crystal; symmetry; case; functional; result; measured
sulfur; P3221, #154; -; r²SCAN; r2SCAN gap without the coupling 2.15 eV; S (native sulfur, Fddd): band gap = 2.6 eV (approximate)
AgAu3Zn5; P63/mcm, #193; -; r²SCAN; "field gradient Vzz (Ag) -5.66 ×10²¹ V/m²; field gradient's asymmetry (Ag) 0.00"; -
TeO2; P-1; -; r²SCAN; "hole density of states mass 6.6 m_e; effective density of valence states at 300 K 4.3e+20 per cm³; distance to the next valence band 0.22 eV"; -
Sr2Au3AlSn4; P-4m2, #115; -; r²SCAN; "interband ε2 (0.5 eV) 41; interband ε2 (0.75 eV) 24; interband ε2 (1 eV) 18; interband ε2 (1.25 eV) 11; interband ε2 (1.5 eV) 17; interband ε2 (2 eV) 20"; -
NaTlCeS3; P21/m, #11; -; r²SCAN+rVV10; volume 25.2 Å³/atom; -
Y2Sc2BCl5; C2/m; -; r²SCAN; resistivity times mean free path along worst axis 227 ×10⁻¹⁶ Ω m²; -
Ti2Pt2GaSb; I-42d, #122; -; r²SCAN; "mean Bader charge (Ti) 1.56 e; mean Bader charge (Pt) -1.78 e; mean Bader charge (Ga) 0.35 e; mean Bader charge (Sb) 0.10 e"; -
BaCa2MgCl8; P2/m, #10; -; r²SCAN+rVV10; distance to the next valence band 0.00 eV; -
Sr2PdAg3Sn4; P-4m2, #115; tin-119 Mössbauer spectra; r²SCAN; mean isomer shift against CaSnO3 or SnO2 2.03 mm/s; -
Na3Ce2PuS6; C2/m, #12; -; r²SCAN; mean electron effective mass 41.00 m_e; -
LaMgIrO6; P312, #149; -; r²SCAN; "log moment slope with log volume 0.02; hydrostatic bulk modulus 121 GPa"; -
C21H16OS; P-1, #2; -; r²SCAN+rVV10; "electron density of states mass 6.9 m_e; effective density of conduction states at 300 K 4.5e+20 per cm³; distance to the next conduction band 0.01 eV; hole mass 5.6 m_e; hole density of states mass 5.4 m_e; effective density of valence states at 300 K 3.1e+20 per cm³"; -
Sc6RhZn3; P21/m, #11; -; r²SCAN; "electrons per atom (filled shells, Sc 3d) 2.0; band centre from the Fermi level (filled shells, Sc 3d) -1.55 eV; electrons per atom (filled shells, Rh 4d) 8.4; band centre from the Fermi level (filled shells, Rh 4d) -3.01 eV; electrons per atom (filled shells, Zn 3d) 9.9; band centre from the Fermi level (filled shells, Zn 3d) -7.20 eV"; -
Cr2OSe; P21/m, #11; -; r²SCAN + spin-orbit coupling; "magnetic anisotropy constant 0.79 MJ/m³; magnetic anisotropy energy 0.15 meV per magnetic atom"; -
MgCu6Si2; P4/mmm, #123; -; r²SCAN; "mean Bader charge (Mg) 1.66 e; mean Bader charge (Cu) -0.15 e; mean Bader charge (Si) -0.37 e"; -
Nd2V2O4(SeO3)4·H2O; C2/c, #15; -; r²SCAN shifted to the HSE06 gap; "refractive index at 589 nm (along b) 1.99; refractive index at 589 nm (at 25° from c) 1.99; refractive index at 589 nm (at 24° from a) 2.03"; -
Na3AcSb2Se6; C2/m; -; HSE06; calculated band gap 2.17 eV; -
YNiCu2Ga4; R-3m; -; r²SCAN; "absorption of a small sphere in water (400 to 700 nm) 14 μm²/μm³; absorption of a small sphere in water (700 to 1350 nm) 7.5 μm²/μm³"; -
V4ReRu; P4/mmm, #123; -; r²SCAN; "quadrupole coupling size (Ru) 39.5 MHz; highest NQR line (Ru) 11.8 MHz"; -
Pr3Pt4; R-3; -; r²SCAN; mean interband ε2 from 800 to 2500 nm 34; -
TbNi5Ge3; Pnma; -; r²SCAN; "states at the Fermi level per eV per atom of its element (Tb 5d) 0.52; states at the Fermi level per eV per atom of its element (Ni 3d) 0.48; states at the Fermi level per eV per atom of its element (Ge 4s) 0.021; states at the Fermi level per eV per atom of its element (Ge 4p) 0.30"; -
Ag2HfAs2O6; C2/m; -; HSE06; calculated band gap 3.04 eV; -
AgPd2Te4; P2/m, #10; -; r²SCAN+rVV10; resistivity times mean free path along worst axis 26.1 ×10⁻¹⁶ Ω m²; -
CaPd4Ag2; I4/mmm; -; r²SCAN; "interband ε2 (3 eV) 12; interband ε2 (5 eV) 4.8"; -